Computed values

compound	space group	case	functional	remark	result
InGaZnO4 (amorphous, low density, 5.24 g/cm³)	-	O atom (bonded to 2 In and 1 Ga; to 3 In and 1 Ga without the defect; 3.14 Å from the defect) at an O vacancy holding one H (charge -1; as H on metal; the missing O was bonded to 1 In, 2 Ga and 1 Zn; nearest metals Zn at 1.6 Å, In at 2.0 Å, Ga at 2.3 Å, In at 3.2 Å and Ga at 3.4 Å)	LAK on r²SCAN geometries	such values missed their lab check; a learned potential made the glass; it may ionize in a larger cell; metals trap two of the electrons, and in HSE06 such forms are almost never as stable as charge +1	nuclear quadrupole coupling constant C_Q of ¹⁷O 4.21 MHz
dissociation step *Mo(CH3)Cl → *MoCl + *CH3 on the (321) facet of Mo	-	-	r²SCAN+rVV10//rev-vdW-DF2	the same calculation in rev-vdW-DF2 missed its lab check	energy barrier for the surface reaction from the adsorbed initial state 0.20 eV
an O vacancy in a stack of amorphous Al2O3 between Ru(0001) electrodes	-	7.5 Å from the electrode's outer plane at interface 2, in the amorphous Al2O3, at a site bonded to 3 Al, 10.5×10¹³ per cm²	HSE06	one site in one model; the charge is unsure; run without spin	charge state q(EF = EF,electrode) 2 e
rhombohedral LaAlO3	-	diffusion of interstitial H, path: the lowest for long-range travel, charge +1	HSE06	rough, as the host's stress is far from linear; a rival form or path lies close; an unconfirmed saddle; not checked against measurements	migration volume (positive if pressure raises the barrier) 0.6 Å3; ∂Em/∂ε_biax in the (001) plane, tensile strain positive -7 meV/%; lowest (signed) strain coefficient of the migration energy among orientations, under uniaxial tension along [100] -82 meV/%; max. dE_m/dε over orientations (uniaxial stress ∥ [100], tensile ε > 0) 47 meV/%
LiTaO3	R3c	(11-20) surface, LiNbO3-type structure, 15.4 Å slab, relaxed in the 1×1 cell, a cut that shares one atomic plane's atoms between the two sides, with Li and Ta outermost on both sides, for the O atom 1.83 Å below the outermost atom	r2SCAN	may depend on the slab's thickness; the slab may have begun to change phase, so it may depend on the thickness	outward displacement from the ideal bulk position 0.06 angstrom; in-plane displacement from the bulk position 0.16 angstrom; partial charge from Bader analysis -1.28 e; d_min(O-Ta) 1.949 angstrom
4-methylamino-3-penten-2-one adsorbed on α-cristobalite SiO2(101) with 4.9 single silanols per nm²	-	coverage 0.61 per nm², intact	ωB97M-V//r²SCAN+rVV10	the same calculation in r2SCAN+rVV10 missed its lab check	adsorption energy (negative if bound) -1.24 eV
gas-phase dissociative electron attachment e⁻ + MeC≡CMe → CH3CCCH2⁻ + H	-	parent molecule: 2-butyne	CCSD(T)//ωB97X-D3(BJ)	not checked against measurements	thermochemical threshold at 0 K 3.19 eV
SiBr3Cl adsorbate on TaSi2(10-12), Si-terminated	-	-	r²SCAN+rVV10//rev-vdW-DF2	the same calculation in rev-vdW-DF2 missed its lab check	adsorption energy E_ads (negative = bound) -0.52 eV; formation energy ΔEf with respect to gaseous HCl, SiH4, HBr and H2 -3.69 eV
gaseous SiF(OMe)2⁻	-	singlet, anion of: fluorodimethoxosilicon	ωB97X-D3(BJ)	-	distance between the silicon and fluorine atoms 1.702 angstrom; length of the shortest bond between central Si and ligand O 1.713 angstrom; longest centre–ligand distance r_max(Si–O) 1.743 angstrom; narrowest F–Si–O angle 97 °; ∠(F–Si–O)_max 99 °; O-Si-O bond angle 97 °
gas-phase reaction WCl5 + cyclo[NHSiH2NHSiH2] → W(cyclo[NSiH2NHSiH2])Cl4 + HCl	-	second reactant: a molecular model of a silazane ring of two Si; surface modeled: silicon nitride	PW6B95-D3(BJ)//ωB97X-D3(BJ)	not checked against measurements; a structure keeps a stray imaginary mode; strong spin-orbit coupling is left out	ΔHr(T = 298 K) -46.5 kJ/mol
aqueous cleavage of the Ga-N bond of [Ga(OH)3-NH2]⁻ (a cluster model of GaN in an alkali) by HF with H3O⁺	-	with 3 extra waters treated explicitly, 1 mol L⁻¹ preassembled etchant, metal first coordinates the incoming group	ωB97M-V/SMD//B3LYP-D4	this method missed its lab check; includes the metal's uptake of water; the metal may hold too few waters	electronic energy of the reactant complex relative to the isolated reactants -196.9 kJ/mol; electronic energy ΔE of the first TS (formation of the gallium-fluorine bond) with the isolated reactants as zero -189.1 kJ/mol; ΔEel of the intermediate vs. separated reactants (scissile bond intact, new non-aqua ligand on the metal) -222.1 kJ/mol; electronic energy ΔE of the second TS (rupture of the Ga–N bond) measured from the separated reactants -178.0 kJ/mol; electronic energy ΔE of the product complex referenced to the free reactants -226.7 kJ/mol
dissociative electron attachment to gas-phase C3H8 producing C2H5⁻ and CH3	-	parent molecule: propane	CCSD(T)//ωB97X-D3(BJ)	not checked against measurements	thermochemical threshold at 0 K 3.96 eV